Computed values

At the PBEsol ΔSCF on r²SCAN+rVV10 geometries level, a surface In atom (bonded to 3 P, and to In of the adsorbate; level with the adsorbate-free surface's top heavy atom) beside reacted InMe3 (split into C2H6In (on In and P) and CH3 (on P)) on clean (110)-oriented InP surface (adsorbate coverage of 0.68 per nm²) (remark: its lab check passed, but had no case like this; other products may be lower) shows a core-level In 3d5/2 binding-energy shift (relative to the substrate's own line) of -0.48 eV.

At the HSE06 ΔSCF on r²SCAN+rVV10 geometries level, a surface In atom (bonded to 5 O; 1.5 Å below the adsorbate-free surface's top heavy atom) beside the adsorbed product of the step O-InMe2* + H2O2 → O-InMe(OMe)* + H2O (earlier: InMe3 binds at O-H and loses Me as CH4) on hydroxylated bixbyite In2O3(111), with 3.4 bridging OH per nm² (coverage 0.56 per nm²) (remark: its lab check passed, but had no case like this; the product may have lower forms) shows a core-level In 3d5/2 binding-energy shift (relative to the substrate's own line) of 0.55 eV.